DFT results

| formula | symmetry | theory | largest on-site spin moment (sphere-integrated) [μ_B] | ΔE (lowest non-altermagnetic order minus lowest altermagnetic order) [meV per magnetic atom] |
|---|---|---|---|---|
| tetragonal Ag2Cu2O3 | #141 | DFT (r2SCAN) | 0.58 | -16 |